amorphous-phase InGaZnO$_{4}$, one He atom, static, min.-energy site, 1 cell, d(center–nearest atom) = 1.87 Å in pristine glass, min. contact d(He···O) = 2.38 Å | r2SCAN+rVV10 (remark: a learned potential made the glass; bonds of the glass change) | q$_{Bader}$(He): -0.03 e | largest atomic displacement u$_{max}$ (glass atoms only): 0.91 Å | strain energy E$_{strain}$ of the host glass: 0.21 eV
methyl-functionalized amorphous SiO$_{2}$ (model of SiOCH) with 2.8 Si-CH$_{3}$/nm² and 1.4 OH/nm², reaction OH* + Hacac → acac* + H2O (Hacac = acetylacetone (enol)), supercell area 1.45 nm², p$_{gas}$ = 10 Pa | transition-state theory on r2SCAN+rVV10 (remark: this method missed its lab check on sticking probabilities; a higher saddle may lie on the way; a lower path may exist; one patch of a glass that a learned potential made; the slab may have a lower form) | Arrhenius activation energy referenced to the adsorbed state at 250 °C: 1.33 eV | log10 of the attempt frequency for reaction from the adsorbed state in s⁻¹ at 250 °C: 12.1 | lg(k/s⁻¹) for the reaction starting from the adsorbed state, 250 °C: -0.7 | lg(k$_{rev}$/s⁻¹), T = 250 °C: 8.2 | lg of the reactive collision probability at the surface at 250 °C: -11.2